Computed values

Task: estimate the r²SCAN result for monoclinic Ba8Pt3Ag2 (C2/m).
Answer: mean Bader atomic volume of barium 40.4 Å^3, mean Bader atomic volume of platinum 45.1 Å^3 and mean Bader atomic volume of silver 53.1 Å^3

Task: estimate the r²SCAN result for monoclinic KGdPdO3 (C2/m).
Answer: mean Bader atomic volume of potassium 18.5 Å^3, mean Bader atomic volume of gadolinium 14.6 Å^3, mean Bader atomic volume of palladium 16.9 Å^3 and mean Bader atomic volume of oxygen 13.5 Å^3

Task: estimate the r²SCAN result for orthorhombic Y3Au2Ga7 (Cmmm).
Answer: mean Bader atomic volume of yttrium 16.2 Å^3, mean Bader atomic volume of gold 26.3 Å^3 and mean Bader atomic volume of gallium 19.5 Å^3

Task: estimate the r²SCAN result for monoclinic Sc2Zr3NbN6 (C2/m).
Answer: mean Bader atomic volume of scandium 8.7 Å^3, mean Bader atomic volume of zirconium 11.1 Å^3, mean Bader atomic volume of niobium 12.4 Å^3 and mean Bader atomic volume of nitrogen 12.6 Å^3

Q: What does r²SCAN+rVV10 give for monoclinic C6H8Cl2N4 (C2/c)?
A: The mean Bader atomic volume of carbon is 9.9 Å^3, the mean Bader atomic volume of hydrogen is 3.9 Å^3, the mean Bader atomic volume of nitrogen is 12.6 Å^3 and the mean Bader atomic volume of chlorine is 34.9 Å^3.

Task: estimate the r²SCAN result for monoclinic Sc2Hf3TaN6 (C2/m).
Answer: mean Bader atomic volume of scandium 8.6 Å^3, mean Bader atomic volume of hafnium 10.8 Å^3, mean Bader atomic volume of tantalum 12.1 Å^3 and mean Bader atomic volume of nitrogen 12.3 Å^3

Q: What does r²SCAN+rVV10 give for triclinic C9H12N2O3 (P-1)?
A: The mean Bader atomic volume of carbon is 8.6 Å^3, the mean Bader atomic volume of hydrogen is 5.6 Å^3, the mean Bader atomic volume of oxygen is 16.9 Å^3 and the mean Bader atomic volume of nitrogen is 12.2 Å^3.

Q: What does r²SCAN+rVV10 give for triclinic C11H8BrN3O (P-1)?
A: The mean Bader atomic volume of carbon is 9.3 Å^3, the mean Bader atomic volume of hydrogen is 5.8 Å^3, the mean Bader atomic volume of oxygen is 18.5 Å^3, the mean Bader atomic volume of nitrogen is 15.0 Å^3 and the mean Bader atomic volume of bromine is 34.8 Å^3.

Q: What does r²SCAN give for orthorhombic Y6ZnGa2 (Immm)?
A: The mean Bader atomic volume of yttrium is 22.8 Å^3, the mean Bader atomic volume of zinc is 41.1 Å^3 and the mean Bader atomic volume of gallium is 32.3 Å^3.

Task: estimate the r²SCAN result for Zr2Nb2Rh (I4/mmm).
Answer: mean Bader atomic volume of zirconium 15.3 Å^3, mean Bader atomic volume of niobium 19.8 Å^3 and mean Bader atomic volume of rhodium 23.1 Å^3

Q: What does r²SCAN+rVV10 give for rhombohedral Cs4CeNp3Se8 (R-3m)?
A: The mean Bader atomic volume of cesium is 38.3 Å^3, the mean Bader atomic volume of cerium is 21.6 Å^3, the mean Bader atomic volume of neptunium is 22.7 Å^3 and the mean Bader atomic volume of selenium is 38.1 Å^3.

Task: estimate the r²SCAN result for monoclinic Sc8Fe2Rh (C2/m).
Answer: mean Bader atomic volume of scandium 14.8 Å^3, mean Bader atomic volume of iron 34.1 Å^3 and mean Bader atomic volume of rhodium 39.0 Å^3